Simulation summary

| Compound | Case | Theory | Bond length from Cu to I [Å] | Bond length from Cu to water [Å] |
|---|---|---|---|---|
| aqueous [CuI2(H2O)]⁻ | distorted trigonal planar, singlet | B3LYP-D4/C-PCM with no outer waters | 2.538 | 2.276 |